formula  symmetry  theory  remark  result
MoOBr2Cl2  P1  SevenNet-0+D3(BJ) (machine-learned potential)  doubtful  cell volume per atom 23.4 Å3/atom
WIrCuAl3  P2/m  PBEsol  -  bulk modulus 134 GPa